Simulation summary

1. Al3InSb2P2 (P3m1, #156), uniaxially strained by +1% along [1-100]: HSE06 hybrid DFT (remark: without LO-TO splitting) top zone-centre optical mode 440 cm^-1
2. TlAl2Ir3Mn3Ta3 (Imm2, #44): HSE06 hybrid DFT (remark: doubtful) effective mass of electrons 0.32 m₀
3. Zr2Ti2PdPt3Si4 (Fmm2): DFT (PBEsol) (remark: doubtful) static dielectric constant κ 22
4. SiC (P42/mnm), -2% uniaxial strain along [100]: vdW-DF3-opt1 computed direct gap Eg,dir 2.587 eV; vs lab value: unstrained SiC (cubic, F-43m): smallest direct gap 6.0 eV (300 K)
5. Hf2MoNi (P4/mmm): DFT-LDA formation energy from the elements -0.3 eV atom⁻¹
6. Sn7S3Se4 (R3m): DFT (PBEsol) Voigt–Reuss–Hill shear modulus 30.96 GPa, Young's modulus E in the Hill approximation 78.82 GPa, elastic constant C11 97.98 GPa, elastic constant C12 31.59 GPa, elastic constant C13 45.10 GPa, elastic constant C33 80.79 GPa
7. CrW2Se4Te2 (P3m1, #156): rVV10 (remark: not the ground state; doubtful) formation energy from the elements -0.3 eV atom⁻¹
8. IrIn6 (P4/mmm), -3% biaxial strain in the (110) plane: DFT (PBEsol) (remark: doubtful) strain energy per atom 7.977 meV atom⁻¹
9. Ga2Cu2SeSTe2 (C2, #5): DFT (PBEsol) formation energy from the elements -0.3 eV atom⁻¹
10. MgGeP2 (P-4m2, #115), uniaxially strained by -0.5% along [100]: r2SCAN meta-GGA strain energy per atom 0.223 meV atom⁻¹, σ (uniaxial, tension positive) -0.589 GPa
11. LiC2O2 (C2/m, #12), (010) biaxial strain, ε = +1%: DFT (PBEsol) V/N 11 Å^3/atom
12. ZnCuLi3Hf (R3m, #160): DFT-LDA computed band-gap energy 0.0 eV
13. MgCaGe (F-43m, #216): r2SCAN meta-GGA hole effective mass mh* harmonically averaged over directions 0.994 m₀
14. Zn2YGe (P4/mmm, #123): DFT-LDA elastic constant C13 47.99 GPa, elastic constant C33 144.3 GPa, elastic constant C44 63.75 GPa, Poisson's ratio νH in the Hill approximation 0.224, longitudinal wave speed cL in a polycrystal 5.016 km/s, polycrystalline transverse sound velocity 2.991 km/s
15. AlZn2CaSi (I-4m2, #119): r2SCAN+SOC V/N 18 Å^3/atom
16. Sn3Ge2S10 (P-3m1, #164): r2SCAN+rVV10 lowest q = 0 optical phonon frequency ν_opt (minus sign if imaginary) 15.82 cm^-1